Computed values

We ran WC on Nb2Co (space group P-3m1) (-3% biaxial strain in the (0001) plane) and found that its total energy per atom referenced to zero strain is 24.24 meV per atom and its average in-plane stress (tensile positive) is -8.692 GPa.